First-principles data

We ran transition-state theory on PBE0-D3(BJ) on the gas-phase reaction Rh(Me-amd)(C2H4)2 + H2 → RhH(C2H4)2 + HMe-amd (Me-amd: N,N'-dimethylacetamidinato) (remark: not checked against measurements; the saddle lies below the separated products; oxidative addition wasn't searched) and found that its log10 of the pseudo-first-order rate constant in s⁻¹ at 100 Pa of co-reactant and 300 °C is -2.2 and its log10 of the pseudo-first-order rate constant in s⁻¹ at 100 Pa of co-reactant and 400 °C is -1.4. We ran transition-state theory on PBE0-D3(BJ) on the gas-phase reaction La(Me-amd)3 + H2O → La(OH)(Me-amd)2 + HMe-amd (Me-amd: N,N'-dimethylacetamidinato) (remark: not checked against measurements; the saddle lies below the separated products; the reactants first form a complex; the barrier from the reactants' complex may be much higher) and found that its log10 of the pseudo-first-order rate constant in s⁻¹ at 100 Pa of co-reactant and 400 °C is 6.3. We ran transition-state theory on CCSD(T)//PBE0-D3(BJ) on the gas-phase reaction NiI2 + H2 → NiHI + HI (remark: not checked against measurements; the saddle lies below the separated products; the program warned about an electronic state; a large T1 diagnostic; oxidative addition wasn't searched) and found that its log10 of the pseudo-first-order rate constant in s⁻¹ at 100 Pa of co-reactant and 200 °C is -8.3, its log10 of the pseudo-first-order rate constant in s⁻¹ at 100 Pa of co-reactant and 300 °C is -5.6 and its log10 of the pseudo-first-order rate constant in s⁻¹ at 100 Pa of co-reactant and 400 °C is -3.8. We ran transition-state theory on CCSD(T)//PBE0-D3(BJ) on the gas-phase reaction VI4 + H2O → VI3(OH) + HI (remark: not checked against measurements; the program warned about an electronic state; the barrier from the reactants' complex may be much higher) and found that its log10 of the pseudo-first-order rate constant in s⁻¹ at 100 Pa of co-reactant and 200 °C is -2.4, its log10 of the pseudo-first-order rate constant in s⁻¹ at 100 Pa of co-reactant and 300 °C is -1.4 and its log10 of the pseudo-first-order rate constant in s⁻¹ at 100 Pa of co-reactant and 400 °C is -0.7.